First-principles data

low-density non-crystalline InGaZnO$_4$ (mass density 5.53 g/cm³), Ga atom (bonded to 4 O at 1.78 to 1.90 Å), quenched sample no. 5, free of defects
functional: HSE06 on r2SCAN geometries
remark: such values missed their lab check; a learned potential made the glass
quadrupole interaction constant C_Q of the ⁷¹Ga nucleus: 18.9 MHz